At the r2SCAN molecular dynamics level, the recoil ejection of As from the surface of pristine (110) facet of In0.5Ga0.5As (kick 25° from the outward normal at a random open azimuth to the As atom, which has 2 As-In and 1 As-Ga bonds to the surface and is outermost, 1.46 nm² cell at 0 K, one trajectory after a recoil of 7.719 eV) shows a force pulling the As back (at 13.31 fs) of 2.49 eV/Å, a force pulling the As back (at 26.93 fs) of 3.22 eV/Å, a force pulling the As back (at 46.17 fs) of 2.22 eV/Å, a force pulling the As back (at 65.87 fs) of 1.15 eV/Å, a force pulling the As back (at 91.4 fs) of 0.97 eV/Å and a force pulling the As back (at 119.95 fs) of 0.80 eV/Å.